At the r2SCAN level, ZrGeO4 (I41/a) (+4.5% biaxial strain in the (001) plane) shows a lowest optical phonon frequency at Γ (imaginary shown as negative) of 169.8 cm-1, a relative permittivity εr (electronic contribution, averaged over directions) of 4.687, a directionally averaged long-wavelength refractive index of 2.165 and a double refraction (ne − no) of -0.063.
According to PET-OMat-S (machine-learned potential), VWB2 (Amm2) (at 10 GPa) has a lowest optical phonon frequency at Γ (imaginary shown as negative) of 236.9 cm-1.
At the PBEsol level, AuNi (No. 129) (at 6 gigapascals) shows a lowest optical phonon frequency at Γ (imaginary shown as negative) of 87.24 cm-1.
At the SevenNet-0 (machine-learned potential) level, chalcopyrite ZnSiN2 shows a lowest optical phonon frequency at Γ (imaginary shown as negative) of 172.0 cm-1.
According to BEEF-vdW, AuS2Cl (No. 20) (in the AuS2Br lattice) has a lowest optical phonon frequency at Γ (imaginary shown as negative) of 37.81 cm-1.
At the PBEsol level, Ag2CuSr3As3 (No. 155) shows a lowest optical phonon frequency at Γ (imaginary shown as negative) of 69.39 cm-1.
According to PBEsol, Zn4Pt2Ba (No. 139) has a lowest optical phonon frequency at Γ (imaginary shown as negative) of 69.65 cm-1, a phonon resistivity ρph perpendicular to c at T = 300 K of 21.27 μΩ·cm, a c-axis electron-phonon resistivity at 300 K of 34.51 μΩ·cm, an EPC constant λ of 0.532 and a mean free path le of conduction electrons at 300 K of 5.780 nm.
At the PET-MAD-S 1.6 (machine-learned potential) level, Zn2CdTe3 (No. 36) shows a lowest optical phonon frequency at Γ (imaginary shown as negative) of 29.60 cm-1, a lattice thermal conductivity at 300 K, averaged over x, y and z of 6.040 W m-1 K-1 and an isotopically pure lattice thermal conductivity κ_pure at 300 K, averaged over x, y and z of 6.178 W m-1 K-1.
At the r2SCAN level, CuAg2C3N3S3 (Cm) shows a lowest optical phonon frequency at Γ (imaginary shown as negative) of 31.82 cm-1, a relative permittivity εr (electronic contribution, averaged over directions) of 3.741 and a directionally averaged long-wavelength refractive index of 1.934.
At the MACE-MPA-0 (machine-learned potential) level, C40 CrSi2 (No. 180) (ε_[11-20] = +1.5%, uniaxial) shows a lowest optical phonon frequency at Γ (imaginary shown as negative) of 203.8 cm-1.
According to MACE-MPA-0 (machine-learned potential), Cd2Pt2La (No. 139) has a lowest optical phonon frequency at Γ (imaginary shown as negative) of 48.67 cm-1.
At the r2SCAN+D3(BJ) level, In2TaAsO8 (Cmmm) shows a lowest optical phonon frequency at Γ (imaginary shown as negative) of -70.79 cm-1, a relative permittivity εr (electronic contribution, averaged over directions) of 4.596 and a directionally averaged long-wavelength refractive index of 2.144.
According to PBEsol, Ga4V2Hf (No. 139) has a lowest optical phonon frequency at Γ (imaginary shown as negative) of 99.36 cm-1.
According to PBEsol, GaAcSrO4 (No. 107) (in the SrAcAlO4 lattice) has a lowest optical phonon frequency at Γ (imaginary shown as negative) of 107.4 cm-1, a relative permittivity εr (electronic contribution, averaged over directions) of 4.462, a directionally averaged long-wavelength refractive index of 2.112 and a double refraction (ne − no) of 0.019.
According to r2SCAN, Ga3InP3As (No. 38) has a lowest optical phonon frequency at Γ (imaginary shown as negative) of 61.74 cm-1.
According to GFN1-xTB (tight binding), Pb5SSe3Te (I4mm) (-2.25% uniaxial strain along [001]) has a lowest optical phonon frequency at Γ (imaginary shown as negative) of -84.93 cm-1.
At the PBEsol level, VGeAs (No. 107) shows a lowest optical phonon frequency at Γ (imaginary shown as negative) of 169.4 cm-1.
At the PBEsol level, Ga2InScN4 (No. 82) (in the YInGa2N4 lattice) shows a lowest optical phonon frequency at Γ (imaginary shown as negative) of 151.7 cm-1, a relative permittivity εr (electronic contribution, averaged over directions) of 6.989, a directionally averaged long-wavelength refractive index of 2.644 and a double refraction (ne − no) of -0.053.
At the PBEsol level, Al2Ag4TiSc (No. 123) shows a lowest optical phonon frequency at Γ (imaginary shown as negative) of 42.26 cm-1, a phonon resistivity ρph perpendicular to c at T = 300 K of 20.65 μΩ·cm, a c-axis electron-phonon resistivity at 300 K of 21.70 μΩ·cm, an EPC constant λ of 0.253 and a mean free path le of conduction electrons at 300 K of 8.980 nm.
According to SevenNet-l3i5 (machine-learned potential), V2WC2 (No. 166) has a lowest optical phonon frequency at Γ (imaginary shown as negative) of 64.86 cm-1.
According to HSE06+D3, AgHS (No. 39) (ε_biax = -1.5% in the (100) plane) has a lowest optical phonon frequency at Γ (imaginary shown as negative) of 51.43 cm-1.
According to PET-MAD-S 1.6 (machine-learned potential), B3As2Sb (P-4m2) (on the lattice of B3P2Sb) has a lowest optical phonon frequency at Γ (imaginary shown as negative) of 97.12 cm-1.
At the PET-MAD-S 1.6 (machine-learned potential) level, SnSrNa2Te4 (No. 121) shows a lowest optical phonon frequency at Γ (imaginary shown as negative) of 39.57 cm-1.
According to PBEsol, HgTe (No. 216) (ε_biax = +1.2% in the (001) plane) has a lowest optical phonon frequency at Γ (imaginary shown as negative) of 106.3 cm-1, a lattice thermal conductivity at 300 K, averaged over x, y and z of 2.518 W m-1 K-1, a κph(300 K) perpendicular to the c axis of 2.535 W m-1 K-1, a lattice thermal conductivity parallel to c (300 K) of 2.482 W m-1 K-1 and an isotopically pure lattice thermal conductivity κ_pure at 300 K, averaged over x, y and z of 2.529 W m-1 K-1. Measurements on unstrained HgTe (F-43m) find a thermal conductivity of 0.02 W/(cm K). Measurements on unstrained HgTe (sphalerite, F-43m) find a thermal conductivity of 2 W/(m K) (300 K).